Computed values

| compound | symmetry | case | method | remark | activation energy for migration under hydrostatic strain, volume change -1.5% [eV] | activation energy for migration under hydrostatic strain, volume change +1.5% [eV] | migration energy at -2% biaxial strain in the (001) plane [eV] | migration energy at +2% biaxial strain in the (001) plane [eV] | lowest migration barrier over all orientations with uniaxial stress along [100] giving -1% strain [eV] | lowest migration barrier over all orientations with uniaxial stress along [100] giving +1% strain [eV] |
|---|---|---|---|---|---|---|---|---|---|---|
| ZrSiO4 | I41/amd | B migration by the interstitial mechanism, path: the lowest for long-range travel, charge -1 | r2SCAN | a rival form or path lies close; not checked against measurements | 1.132 | 1.289 | 1.053 | 1.314 | 1.253 | 1.313 |